Calculated properties

| crystal | symmetry | functional | remark | result |
|---|---|---|---|---|
| Cu2 Sc1 Sn2 Zr1 | P3m1 | DFT-r2SCAN | - | interband ε2 at 0.5 eV 14; interband ε2 at 0.75 eV 17; interband ε2 at 1 eV 21; interband ε2 at 1.25 eV 20; interband ε2 at 1.5 eV 22; interband ε2 at 2 eV 22 |
| Fe4 Ta1 Zn1 | F-43m | DFT-r2SCAN | metallic, and in good metals electrons carry most of the heat | B/G ratio 1.84; longitudinal elastic wave velocity (vl) 5.48 km/s; shear wave velocity 3.07 km/s; average sound speed v_avg 3.42 km/s; Debye characteristic temperature 436 K; glass limit of κ_lat 1.2 W/mK |